Simulation summary

compound	space group	case	method	remark	result	measured
hcp ruthenium	P63/mmc	-	EAM (force field)	-	c44 199.8 GPa; isotropic Poisson ratio (VRH) 0.316; longitudinal sound velocity vl (polycrystalline) 7.610 km/s; S-wave velocity of the polycrystalline material 3.946 km/s; Debye characteristic temperature from elastic data 551.1 K	C44 = 181 GPa (hcp, 300 K), Poisson's ratio = 0.25 (hcp, 298 K, annealed), longitudinal speed of sound = 6534 m/s, or 6.534 km/s (hcp), transverse speed of sound = 3668 m/s, or 3.668 km/s (polycrystal, 293 K), Debye temperature = 600 K (hexagonal)
hexagonal CrHfN2	P-6m2	-	PBE	-	formation enthalpy -0.81 eV/atom	-
orthorhombic Ga2Ni2Bi2O9	Pbam	-	PBE+U	-	volume per atom 13.3 Å³/atom	-
Al3AsSb2	P-4m2	-	TPSS	-	calculated band gap Eg 0.88 eV	-
HfV3O8	Pmmm	+4.5% biaxial strain in the (001) plane	PBEsol	-	largest on-site spin moment 1.150 μ_B; average in-plane stress (tensile positive) 20.57 GPa	-
trigonal MgPbSe2	P3m1	pressure: 2 GPa	PBE	-	directionally averaged hole effective mass (harmonic mean) 0.533 m_0	-
ZnHgSe2	P4/mmm	at 1.5 GPa	r2SCAN	-	unit cell dimension a 3.907 Å; c 5.520 Å; density 8.354 g/cc; mean NN distance 2.760 Å; average distance from the Zn site to its 6 nearest neighbors 2.762 Å	-
LaFe2TiO6	P3m1	on the lattice of LaLu2TiO6	PBE	-	density of states within about 0.2 eV of the Fermi energy 0.383 states/eV per atom; electron spin polarization in an energy window around EF -99.90 %; largest on-site spin moment 3.806 μ_B	-
trigonal Mo3Hf3CN5	P3m1	-	rSCAN	-	density of states within about 0.4 eV of the Fermi energy 0.480 states/eV per atom	-
trigonal Ge3Sb4	P31c	-	PW91	doubtful: it includes the strain energy of another functional's geometry	formation enthalpy 0.21 eV/atom	-
tetragonal Zr3HfO8	I-42m	-	PBEsol	-	calculated smallest direct gap 4.124 eV	-
L12 PtNi3	Pm-3m	-	r2SCAN	-	density of states within about 0.2 eV of the Fermi energy 1.224 states/eV per atom; average electron speed at the Fermi level 2.971 10⁵ m/s; electron spin polarization in an energy window around EF -75.31 %; largest on-site spin moment 0.838 μ_B	-
rhombohedral Ta2LiKO6	R3m	-	SevenNet-l3i5 (machine-learned potential)	-	volume per atom 12.9 Å³/atom	-
orthorhombic In2FeLa	Cmmm	-	MACE-MPA-0 (machine-learned potential)	-	formation enthalpy -0.19 eV/atom	-
monoclinic LiNa2Sb3S6	P2/m	-	PBEsol	-	calculated band gap Eg 0.00 eV	-
orthorhombic NbTa2N3	Pmc21	-	PBEsol	-	calculated band gap Eg 0.00 eV	-
RuNiAl2	P4/mmm	-1% uniaxial strain along [100]	PBEsol	-	c 5.689 Å; density 7.112 g/cc; mean NN distance 2.530 Å; shortest Ni–neighbor distance in the first coordination shell 2.529 Å; maximum distance from Ni to its first-shell neighbors 2.982 Å; mean transverse strain ε_trans 0.307 %	-
rhombohedral Cd2SSe	R-3m	cell parameters taken from Hg2SSe	PBEsol	doubtful	density of states within about 0.2 eV of the Fermi energy 0.130 states/eV per atom	-
rutile-type cobalt fluoride	-	-	CHGNet 0.3.0 (machine-learned potential)	-	incompressibility 79 GPa	bulk modulus = 102 GPa
monoclinic W4S3Se5	Pm	+3.6% shear, axes [010] and [001]	r²SCANh	-	calculated smallest direct gap 1.813 eV	-
orthorhombic TaCu3As2I2	Cmm2	-	PBEsol	-	volume per atom 23.9 Å³/atom	-
tetragonal MnHfBa2O6	P4/mmm	cell parameters taken from Ba2TiMnO6	PBEsol	-	largest on-site spin moment 2.732 μ_B	-
cubic InKRb2F6	-	under biaxial strain of +3.6% in the (001) plane, other dimensions fixed	PBEsol	-	directionally averaged hole effective mass (harmonic mean) 2.400 m_0; strain energy 10.47 meV per atom; average in-plane stress (tensile positive) 2.580 GPa	-
orthorhombic Ti2ZrBa3O9	Pmm2	pressure: 16 GPa	PET-MAD-S 1.6 (machine-learned potential)	-	volume per atom 12.4 Å³/atom	-